DFT results

Task: estimate the hybrid DFT (HSE06) result for SrScAu2Zn2 (C2/m).
Answer: calculated bandgap 0.0 eV

Q: What does DFT-PBEsol give for the (101) surface of Ti5MnRh4 (P4/mmm) (11.6 Å film)?
A: The calculated bandgap is 0.0 eV.

Q: What does HSE12s give for the (110) surface of V2AuS4 (Imm2) (15.3 Å film)?
A: The calculated bandgap is 0.0 eV.

Task: estimate the hybrid DFT (HSE06) result for Pb4Sn2Te5Se (C2/m).
Answer: calculated bandgap 0.7 eV